{"formula": "monoclinic hafnium dioxide", "sg": "P2_1/c, #14", "case": "Pd_{Hf}, spin state with total moment 1 μB for defect charge -1 and 0 μB for defect charge -2, metastable form of the defect at charge -2", "xc": "HSE06", "remark": "a lower electronic state was found", "ε(-2/-1) − Ev [eV]": 3.35, "Ec − ε(-2/-1) [eV]": 2.37}
{"formula": "rutile titanium(IV) oxide", "sg": "P4_2/mnm, #136", "case": "Mo_{Ti}", "xc": "DD-RSH-CAM", "remark": "less sure for a partly filled d or f shell", "ε(+1/+2) − Ev [eV]": 2.32, "Ec − ε(+1/+2) [eV]": 1.76, "ε(0/+1) − Ev [eV]": 2.69, "Ec − ε(0/+1) [eV]": 1.38, "ε(-1/0) − Ev [eV]": 3.00, "Ec − ε(-1/0) [eV]": 1.08}
{"formula": "zinc-blende AlAs", "sg": "F-43m", "case": "Ge on Al's site", "xc": "DD-RSH-CAM", "remark": "a lower state may be missing; this method missed its lab check", "ε(0/+1) − Ev [eV]": 1.96, "Ec − ε(0/+1) [eV]": 0.27}
{"formula": "Al3YN4", "sg": "Cm, #8", "case": "B_{i}, alloy with ordered site occupancies", "xc": "r2SCAN with HSE06 band edges", "remark": "a lower state may be missing; the guest may have taken a host atom's site; an unsure finite-size correction; the host's gap may be too narrow", "ε(+1/+3) − Ev [eV]": 2.49, "Ec − ε(+1/+3) [eV]": 1.22}
{"formula": "Au_ad on free-standing ML 2H-WS2", "xc": "HSE06", "remark": "such values missed their lab check", "ε(0/+1) − Ev [eV]": 0.50, "Ec − ε(0/+1) [eV]": 1.86, "absolute (+1/0) transition level (vacuum level = 0) [eV]": -5.61}
{"formula": "Cd-for-Ga substitution in a freestanding monolayer of GaS", "xc": "HSE06", "remark": "such values missed their lab check", "ε(0/+1) − Ev [eV]": 0.76, "Ec − ε(0/+1) [eV]": 2.48, "absolute (+1/0) transition level (vacuum level = 0) [eV]": -6.02, "ε(-1/0) − Ev [eV]": 1.22, "Ec − ε(-1/0) [eV]": 2.01, "absolute (0/-1) transition level (vacuum level = 0) [eV]": -5.55}
{"formula": "cubic BAs", "sg": "F-43m", "case": "Ni on B's site", "xc": "r2SCAN with HSE06 band edges", "remark": "less sure for a partly filled d or f shell; a charge may not be stable; this method missed its lab check", "ε(-2/-1) − Ev [eV]": 1.77, "Ec − ε(-2/-1) [eV]": 0.06}
{"formula": "free-standing 1T-HfSe2 monolayer with Mo at the Hf site", "xc": "r2SCAN+rVV10", "remark": "depends on the cell's size; such values missed their lab check", "ε(0/+2) − Ev [eV]": -0.46, "Ec − ε(0/+2) [eV]": 1.41, "absolute (+2/0) transition level (vacuum level = 0) [eV]": -6.36}
{"formula": "alpha-quartz silicon(IV) oxide", "sg": "P3_221, #154", "case": "Pt_{Si}", "xc": "DD-RSH-CAM", "remark": "spin-orbit coupling matters here, and is left out; less sure for a partly filled d or f shell; the host's gap may be too wide", "ε(-4/-2) − Ev [eV]": 9.61, "Ec − ε(-4/-2) [eV]": 1.31}
{"formula": "bixbyite yttrium(III) oxide", "case": "Si_{Y}, most favourable atomic arrangement for each defect charge", "xc": "HSE06", "remark": "not checked against measurements", "ε(+1/+2) − Ev [eV]": 0.68, "linear pressure coefficient of ε(+2/+1) − E_VBM [meV/GPa]": -16, "rate of change with pressure of EC − ET for the (+2/+1) level [meV/GPa]": 45}
{"formula": "zinc-blende GeSi", "sg": "F-43m", "case": "Mg on Si's site", "xc": "DD-RSH-CAM", "remark": "may be too deep; a charge may not be stable; a less sure level", "ε(-1/0) − Ev [eV]": 0.49, "Ec − ε(-1/0) [eV]": 0.52}
{"formula": "diamond-cubic germanium", "sg": "Fd-3m, #227", "case": "Fe_{Ge}", "xc": "DD-RSH-CAM", "remark": "an unsure finite-size correction; spin-orbit coupling matters here, and is left out; may be too deep; less sure for a partly filled d or f shell; this method missed its lab check", "ε(-1/0) − Ev [eV]": 0.26, "Ec − ε(-1/0) [eV]": 0.45, "lab value": "Ge (Fd-3m): defect level above the valence band 0.52 eV (for Fe, acceptor), defect level below the conduction band 0.3 eV (for Fe, acceptor)"}
{"formula": "alpha-Al2O3", "sg": "R-3c", "case": "interstitial Co, net spin 0 μB at charge -1 and 1 μB at charge -2", "xc": "HSE06", "ε(-2/-1) − Ev [eV]": 7.80, "Ec − ε(-2/-1) [eV]": 0.31}
{"formula": "nitrogen incorporated in place of oxygen in an amorphous oxide of In, Ga and Zn in the atomic ratio 1:4:1", "case": "O site originally coordinated by two Ga at 1.81 and 1.87 Å and one Zn at 1.94 Å", "xc": "r²SCAN", "remark": "a learned potential made the glass; not checked against measurements, and a related check on crystals missed; one site in one model", "ε(-1/+1) − Ev [eV]": 0.93}
{"formula": "BN", "sg": "F-43m", "case": "La on B's site", "xc": "HSE06", "remark": "not converged with the cell's size; less sure for a partly filled d or f shell; the host's gap may be too narrow", "ε(0/+1) − Ev [eV]": 0.82, "Ec − ε(0/+1) [eV]": 4.97}
{"formula": "hafnium zirconate", "sg": "P-1, #2", "case": "C_{O}, at the 2i position of the ordered alloy, a site surrounded by 1 Hf, 2 Zr and 1 O atoms at 2.20 Å on average", "xc": "r2SCAN with HSE06 band edges", "remark": "a charge may not be stable; the host's gap may be too narrow", "ε(0/+1) − Ev [eV]": 2.97, "Ec − ε(0/+1) [eV]": 2.41, "ε(-1/0) − Ev [eV]": 3.06, "Ec − ε(-1/0) [eV]": 2.32}